With band alignment in G0W0 (on r2SCAN's bands), we obtain for Ba₂CdGe₂O₇ (001) (No. 113) (remark: about 2.7 eV less on a face of like energy; a learned potential puts a cut that couldn't be used 0.10 J/m² lower) a G0W0 conduction band offset relative to CdTe for the most stable surface of 4.73 eV. With band alignment in G0W0 (on r2SCAN's bands), we obtain for the (110) surface of Ba2ZnSi2O7 (C2/c) (remark: about 2.8 eV more on a face of like energy) a G0W0 conduction band offset relative to CdTe for the most stable surface of 3.02 eV.